Q: What does RPBE//r2SCAN+rVV10 give for the etch step (*Si)(*SiH)2SiH + MeOH(g) → (*Si)(*SiH)2Si(OCH3) + H2(g) (MeOH replacing H) on Si(110) surface with each topmost Si atom bonded to one H atom (1.25 nm² cell) (remark: r2SCAN+rVV10 missed its lab check on barriers)?
A: The energy barrier from the adsorbed reactants to the transition state is 1.75 eV, the relative TS energy (separated reactants = 0) is 1.86 eV, the E(TS) − E(adsorbed products) is 2.18 eV and the overall activation energy (maximum energy rise from any state to any later state, desorption included) is 1.86 eV.

Task: estimate the r2SCAN+rVV10 result for the reaction O-SiMe3* + Al2Me6 → O-Al2Me5* + SiMe4 (inhibitor's displacement; following O-H* + SiMe3(NMe2) → O-SiMe3* + HNMe2; the grafted Si is bonded to one O of the surface) on hydroxylated (101) surface of α-cristobalite SiO2, 4.9 OH nm⁻², all single silanols (1.63 nm² cell) (remark: not checked against measurements; a higher saddle may lie on the way).
Answer: activation barrier from the adsorbed state 2.16 eV, saddle-point energy relative to the separated reactants 1.36 eV, reverse activation barrier measured from the adsorbed final state 2.29 eV and overall activation energy, largest rise from any state to a later one, with desorption included 2.16 eV